Computed values

## wurtzite Ga0.67Sc0.33N(0001) thin film sandwiched between CoAl(110) electrodes under short-circuit conditions, 8 cation planes thick, ordered alloy with zigzag chains of the rarer cation, CsCl-type CoAl strained to fit the film, abrupt single-domain model, at the interface that the polarization points away from
r2SCAN+rVV10 results
remark: not checked against measurements; the electrode is strained by up to 6.6%
interfacial N–Co contact density (N in the film, Co in the electrode): 9.4 per nm²
smallest interatomic separation between film-side N and electrode-side Co: 1.99 angstrom
average N–Co contact length (N in the film, Co in the electrode): 2.11 angstrom
interfacial N–Al contact density (N in the film, Al in the electrode): 7.0 per nm²
smallest interatomic separation between film-side N and electrode-side Al: 2.06 angstrom
average N–Al contact length (N in the film, Al in the electrode): 2.11 angstrom

## aqueous-phase attack of the H2PO4⁻ ion that cleaves the Si–N bond of Si(NH2)2F-N(SiH3)2 (a cluster representing silicon nitride), 3 further explicit waters, etchant at 1 mol/L, associative path
ωB97M-V/SMD//B3LYP-D4 results
remark: this method missed its lab check
free energy of the pre-reaction complex with respect to the isolated reactants at 25 °C: 22.3 kJ mol⁻¹
ΔG at 25 °C from the separated reactants to the first transition state (Si–O bond formation with hydrogen transfer): 32.3 kJ mol⁻¹
free-energy difference at 25 °C (first intermediate, an adduct, minus separated reactants): -13.5 kJ mol⁻¹
ΔG of TS2 vs. separated reactants (H transfer, 25 °C): 2.1 kJ mol⁻¹
Gibbs free energy of the second intermediate (adduct) relative to the separated reactants at 25 °C: -16.7 kJ mol⁻¹
G_rel of TS3 (Si–O formation + H transfer, 25 °C, zero at isolated reactants): 0.4 kJ mol⁻¹

## beta-Ga2O3, substitutional zirconium impurity at the gallium site paired with a gallium vacancy defect, on the Ga site with 4 O neighbours at a mean 1.84 Å and the Ga site with 6 O neighbours at a mean 2.00 Å, net spin 1 μB at charge -1 and 0 μB at charge -2, in a metastable form at charge -1 and -2
DFT (r2SCAN) results
remark: one charge is never the lowest (negative U); such values missed their lab check
structural relaxation energy of the q = -1 state from the atomic positions of the q = -2 state: 0.81 eV
electron–phonon coupling strength (Huang–Rhys factor) in charge state -1, from the geometry of charge state -2: 19
effective harmonic phonon energy of the q = -1 potential energy curve in the -1/-2 configuration coordinate diagram: 34 meV
structural relaxation energy of the q = -2 state from the atomic positions of the q = -1 state: 1.16 eV
electron–phonon coupling strength (Huang–Rhys factor) in charge state -2, from the geometry of charge state -1: 26
effective harmonic phonon energy of the q = -2 potential energy curve in the -1/-2 configuration coordinate diagram: 39 meV

## wurtzite AlN, substitutional boron impurity at the aluminum site paired with a substitutional beryllium impurity at the aluminum site, charge -1, atom: N with 1 B at 1.62 Å, 2 Al at 1.91 Å and 1 Be at 1.98 Å, 1.6 Å from the defect
PBEsol ΔSCF on r2SCAN geometries results
remark: such values missed their lab check
N 1s core-level shift relative to the perfect crystal: -0.65 eV

## MgZn7Se8 (space group F-43m), substitutional yttrium impurity at the zinc site, an ordered alloy, on the 4b site with 4 Se neighbours at a mean 2.47 Å, with the pure elements as reservoirs
r2SCAN with HSE06 band edges results
remark: not checked against measurements
defect formation energy at mid-gap: -2.05 eV
favored charge state for the Fermi level at the gap center: 1 e

## bimolecular gas-phase addition step HF + WOCl4 → W(OH)Cl4F
transition-state theory with Eckart tunneling on CCSD(T)//ωB97X-D3(BJ) results
remark: not checked against measurements; may be far slower at low pressure; its basis overbinds saddles with such heavy atoms, so the barrier is probably too low
log10(k_∞/cm³ molecule⁻¹ s⁻¹) at 100 °C: -26.0
log10(k_∞/cm³ molecule⁻¹ s⁻¹) at 200 °C: -23.4
log10(k_∞/cm³ molecule⁻¹ s⁻¹) at 300 °C: -21.6
log10(k_∞/cm³ molecule⁻¹ s⁻¹) at 400 °C: -20.3

## amorphous In-Zn oxide (In:Zn = 1:5), Zn atom (with a share of the trapped electrons; neighbours O at 1.97, 2.00 and 2.07 Å; nearest metal Zn at 2.51 Å; 1.81 Å from the defect) at an O vacancy (charge 0; the missing O was bonded to 4 Zn; nearest metals Zn at 1.6 Å, Zn at 1.8 Å, Zn at 1.8 Å, Zn at 2.2 Å and Zn at 2.7 Å)
LAK on r2SCAN geometries results
remark: such values missed their lab check; a learned potential made the glass; it may ionize in a larger cell
⁶⁷Zn quadrupolar coupling constant C_Q: 9.9 MHz
EFG asymmetry parameter η: 0.66

## aminated monoclinic HfO2(001), with 3.8 bridging NH2 and 3.8 bridging OH per nm², band of the Hf-Cl stretch of Cl bonded to Hf (the lower in wavenumber of 2 such; one mode per cell) at the reacting site after the step N-H* + HfCl4 → N-HfCl3* + HCl, 1.1 nm² cell
r2SCAN+rVV10 results
remark: the product may have lower forms
average bond length for the stretching mode: 2.404 angstrom
axial component of the bond's Cartesian interatomic force constant: 8.7 eV/Å²

## diamond cubic Si (space group Fd-3m), gold at a substitutional site paired with gallium at a substitutional site, charge -1, spin 1/2, about Cs symmetry, nucleus: Au with 3 Si at 2.36 to 2.39 Å and 1 Ga at 2.65 Å, part of the defect, 2.39 Å from the atom with the most spin
r2SCAN on HSE06 geometries results
remark: transition-metal guests' couplings missed their lab check; the orbital term is left out, and may be large
¹⁹⁷Au isotropic hyperfine coupling constant: -39.8 MHz
axial hyperfine constant b of the ¹⁹⁷Au nucleus (where A∥ = a + 2b): 18.5 MHz

## TiO2(001) (anatase, hydroxylated, terminal OH at 4.7 nm⁻²), C atom (in C6H15O3Ti; bonded to 2 H, O and C; one of 3 alike) of the adsorbed product of the step O-H* + Ti(OEt)4 → O-Ti(OEt)3* + EtOH, coverage 0.78 per nm²
PBEsol ΔSCF on r2SCAN+rVV10 geometries results
remark: its lab check passed, but had no case like this; the real surface's full reconstruction is left out; the product may have lower forms
binding energy E_b of the carbon 1s level with respect to the vacuum level of the surface without adsorbates (calibrated to one measured line): 291.78 eV

## cubic GaP, substitutional hafnium impurity at the gallium site, charge -1, spin 1, about C3v symmetry, nucleus: P with 3 Ga at 2.34 Å and 1 Hf at 2.49 Å, 2.49 Å from the atom with the most spin
PBEsol on HSE06 geometries results
Voronoi spin population of the atom: 0.051 electrons

## monoclinic ZrO2 (space group P2_1/c), substitutional lanthanum impurity at the zirconium site paired with a substitutional lanthanum impurity at the zirconium site, charge -1, spin 1/2, about C1 symmetry, nucleus: O with 2 Zr at 2.09 to 2.15 Å and 2 La at 2.39 to 2.40 Å, 2.52 Å from the atom with the most spin
r2SCAN on HSE06 geometries results
remark: this charge is never the stable one; the sign means little, as η is near 1
quadrupolar coupling constant χ of oxygen-17: -1.32 MHz

## fluorinated monoclinic HfO2(-111), with 18.3 F per nm², reaction Hf* + 4 F* + Hacac(g) → Hf vacancy + HfF3(acac)(g) + HF(g) at a top Hf atom (originally bonded to 6 F; already out on the surface, 6.3 Å from its lattice site), in a rebuilt form of the surface, 1.31 nm² cell
ωB97M-V//r2SCAN+rVV10 results
remark: r2SCAN+rVV10 missed its lab check on which materials etch; the surface has many rebuilt forms, and lower ones may exist; the surface is metastable, as it has a lower form
overall reaction energy per removed atom: 2.21 eV

## wurtzite ZnO (space group P6_3mc), substitutional nitrogen impurity at the oxygen site paired with a substitutional sodium impurity at the zinc site, charge +4, C1 symmetry, local vibrational mode: the 3rd highest of 5 found about its light atoms
RPBE at r2SCAN's lattice results
remark: its lab check passed, but had no case like this; further local modes may be missing
harmonic vibrational wavenumber: 805 cm-1

## clean alpha-Al2O3 (1-102), etch step CH3F(g) → CH3 (on 1 O) + F (on 1 Al) (CH3F breaking its C-F bond), 1.22 nm² cell
r2SCAN+rVV10 results
zero-point energy correction to the barrier relative to the adsorbed reactant: -0.06 eV
ΔE_ZPE of the transition state vs. separated reactants: 0.00 eV
zero-point vibrational energy (ZPVE) correction to the pre-reaction adsorption energy: 0.06 eV
change in zero-point energy from the separated reactants to the product: 0.04 eV

## reaction Rh(C2H4)2(acac)* → Rh(C2H4)(acac)* + C2H4* on Rh(111) precovered with 5.1 C2H5 per nm², 1.57 nm² cell, acac: acetylacetonate
harmonic transition-state theory on rev-vdW-DF2 results
remark: this method missed its lab check on clean surfaces' barriers; the barrier may be too high, as the path starts above the reactants' lowest state; no saddle, and the path may rise further; may be too fast, as any rise to the separated fragments isn't counted
log10(k_f/s⁻¹) at 200 °C: -2.7
log10(k_f/s⁻¹) at 300 °C: -0.1
log10(k_f/s⁻¹) at 400 °C: 1.7
log10 γ (reaction probability per gas-phase collision with the surface, no blocking by the layer, 300 °C): -12.3

## amorphous Ga-Zn oxide (Ga:Zn = 1:2), O atom (bonded to 1 Ga and 3 Zn; to 2 Ga and 1 Zn without the defect; 2.58 Å from the defect) at interstitial H (charge -1; as H on metal; nearest metals Ga at 1.6 Å, Ga at 2.4 Å, Zn at 3.0 Å, Zn at 3.2 Å and Zn at 3.3 Å)
DFT (r2SCAN) results
remark: not checked against measurements; a learned potential made the glass; usually not the lowest form at this charge; includes a lasting rearrangement of the glass; without the cell's charged background, about 0.2 eV higher per unit of positive charge; with the core hole its sign may differ
ΔE_B(O 1s, initial state) with respect to the pristine-film O average: 0.35 eV
initial-state contribution to the O 1s binding energy shift, referenced to the same atom with no defect present: 0.08 eV

## alpha-quartz GeO2 (space group P3121), Al on Ge's site next to N on O's site, charge +1, spin 1/2, about C1 symmetry, nucleus: Ge with 4 O at 1.71 to 1.77 Å, 4.21 Å from the atom with the most spin
PBEsol on HSE06 geometries results
remark: the isotropic part lacks core polarization
⁷³Ge isotropic HF parameter a: -6.08 MHz
⁷³Ge anisotropic hf coupling A_aniso (A∥ = A_iso + 2A_aniso): -0.44 MHz

## (0001) surface of β-Si3N4 terminated by NH2 (6.0 nm⁻²) and NH (6.0 nm⁻²), etch step (*N)GeF3 + HF(g) → *NH + GeF4(g) (HF breaking the last Ge-N back bond; once the site has reacted with 2 HF; Ge in place of the reacting Si atom; the site also has a dative bond to *NH; the site also has a dative bond to *NH2), 1.50 nm² cell
RPBE//r2SCAN+rVV10 results
remark: not checked against measurements; other bonds change too; the by-product is still bonded; the reference surface relaxed to a lower form
adsorbed product complex energy with respect to the isolated reactants: -0.75 eV
desorption energy of the gas-phase product: 0.46 eV

## HfC (space group Fm-3m), Ni migration by the vacancy mechanism, on C's site, paired with a vacancy of C
optB86b-vdW on r2SCAN geometries results
remark: not checked against measurements; activation energies built on it missed their lab check
migration barrier in all three dimensions: 3.14 eV
highest transition-state energy among the impurity hops, referenced to the ground-state impurity–vacancy complex: 1.36 eV

## amorphous InGaO_x (In/Ga = 3/1), Ga atom (neighbours O at 1.90, 1.98, 1.99, 2.03, 2.05 and 2.11 Å; nearest metal In at 3.04 Å; 2.22 Å from the defect) at interstitial H (charge +1; as a hydroxyl; nearest metals Ga at 2.2 Å, In at 2.6 Å, In at 3.0 Å, Ga at 3.1 Å and In at 3.2 Å)
DFT (r2SCAN) results
remark: such values missed their lab check; a learned potential made the glass
C_Q (e²qQ/h) of ⁷¹Ga: -15.8 MHz
EFG asymmetry parameter η: 0.81

## reduced-density amorphous InGaZnO4 (ρ = 5.24 g cm⁻³), In atom (with a share of the trapped electrons; neighbours O at 2.14, 2.14, 2.14 and 2.61 Å; nearest metal In at 2.86 Å; 1.62 Å from the defect) at an O vacancy with one H 2.6 Å away (charge -1; as H on metal; the missing O was bonded to 2 In and 2 Zn; the metals nearest to the vacant site are In at 1.6 Å, In at 2.0 Å, Zn at 2.2 Å, Zn at 2.3 Å and Ga at 3.4 Å)
LAK ΔSCF on r2SCAN geometries results
remark: not checked against measurements; a learned potential made the glass; metals trap two of the electrons, and in HSE06 such forms are almost never as stable as charge +1; without the cell's charged background, about 0.2 eV higher per unit of positive charge
ΔE_B(In 3d) with respect to the pristine-film In average: -0.79 eV

## the reaction HCN* → CH* + N* on Si-terminated tetragonal WSi2(112) precovered with 14.5 Si per nm², 1.24 nm² cell
optB88-vdW//rev-vdW-DF2 results
remark: the same calculation in rev-vdW-DF2 missed its lab check on clean surfaces' barriers; the surface itself rearranges; the search may have missed a lower arrangement of the layer
E_TS − E(separately adsorbed products): 2.01 eV
apparent activation energy relative to the gas-phase reactant: -1.58 eV
transition-state energy relative to that on the clean surface, both referenced to the gas phase: -0.96 eV

## the reaction HCHO* → CH2* + O* on Mo(110) precovered with 8.9 Cl per nm², 1.12 nm² cell
r2SCAN+rVV10//rev-vdW-DF2 results
remark: the same calculation in rev-vdW-DF2 missed its lab check on clean surfaces' barriers; the layer rearranges into a higher form than its reference, and a lower one may exist
transition-state energy relative to the adsorbed reactant: 0.59 eV
E_TS − E(separately adsorbed products): 2.22 eV
transition-state energy relative to that on the clean surface, both referenced to the gas phase: 1.84 eV

## monoclinic (P21/c) ZrO2 with La on 6.25% of the cation sites and Mo on 3.12% of the cation sites, stress-free, one quasi-random Zr29La2MoO64 cell
HSE06 on r2SCAN+rVV10 geometries results
remark: not checked against measurements
total energy difference with respect to the polar Pca2_1 polymorph: -38.0 meV per formula unit

## c-BN, substitutional zinc impurity at the boron site, charge 0, spin 1/2, about C3v symmetry, nucleus: N with 4 B at 1.55 to 1.57 Å, 5.36 Å from the atom with the most spin, mean of 3 alike
hybrid DFT (HSE06) results
isotropic hyperfine parameter A_iso of ¹⁴N: 1.29 MHz
axial part b of the ¹⁴N hyperfine interaction (A∥ = a_iso + 2b): 0.81 MHz
e²Qq/h (¹⁴N): -0.28 MHz
EFG asymmetry parameter η: 0.06
Voronoi spin population of the atom: 0.012 electrons
PAW-sphere s spin population of the atom: 0.001 electrons

## N vacancy in the interfacial region of the h-BN/ML-WSe2 stack, 1.9 Å into the h-BN from interface 1, at a site bonded to 3 B, Fermi level at the VBM of monolayer WSe2, against N2 molecules
r2SCAN+rVV10 results
remark: one site in one model; includes a wider rearrangement of the stack; not converged with the cell's size; not checked against measurements
formation energy of the +1 charge state: 6.43 eV
formation energy of the 0 charge state: 7.87 eV

## vacant O site near the interface of SiO2 on the (001) surface of Si0.75Ge0.25 strained to Si, 2.0 Å into the amorphous SiO2 from interface 1, total charge +1, reaction: among the atoms of Si-H-Si, a step that breaks Si-H and forms Si-Si and O-H
HSE06 + transition-state theory with a kT/h prefactor results
remark: one path at one site in one model; a more direct path may be much lower; not checked against measurements
base-10 logarithm of the zero-point-corrected forward rate in s⁻¹ at 125 °C: -20.4
base-10 logarithm of the zero-point-corrected forward rate in s⁻¹ at 400 °C: -6.6

## the reaction SiH2Cl2* → SiH2Cl* + Cl* on Si-terminated CoSi2(111) precovered with 5.4 Co per nm², 1.12 nm² cell
r2SCAN+rVV10//rev-vdW-DF2 results
remark: the same calculation in rev-vdW-DF2 missed its lab check on clean surfaces' barriers; may include the slab's own magnetism; an adsorbed state may be short-lived; it may split as it lands; the barrier may be far too high, as the path may not begin at the reactant's lowest pose; the program warned about an electronic state
transition-state energy relative to the adsorbed reactant: 1.87 eV

## the gas-phase protolysis WO(CH3O)2F2 + CH3OH → WO(CH3O)3F + HF
transition-state theory with Eckart tunneling on ωB97M-V//ωB97X-D3(BJ) results
remark: this method missed its lab check on rates; overstated, as the saddle lies below the reactants
log10(k_∞/cm³ molecule⁻¹ s⁻¹) at 100 °C: -14.3
log10(k_∞/cm³ molecule⁻¹ s⁻¹) at 200 °C: -14.4
log10(k_∞/cm³ molecule⁻¹ s⁻¹) at 300 °C: -14.5
log10(k_∞/cm³ molecule⁻¹ s⁻¹) at 400 °C: -14.5

## vacancy of Pd in free-standing monolayer PdS2 (pentagonal)
r2SCAN+rVV10 results
favoured charge state q for E_F in the middle of the gap: 0.00 e

## the reaction CH3C(O)CHC(CH2)O* → CH3CCHC(CH2)O* + O* on Al-terminated NiAl(100)
rev-vdW-DF2 results
TS C···O distance (bond cleavage): 2.21 angstrom
modulus of the imaginary harmonic frequency of the transition structure on a rigid slab: 209 cm-1
q_Bader(ads) at the TS: -3.43 e
zero-point energy correction to the forward activation energy: -0.05 eV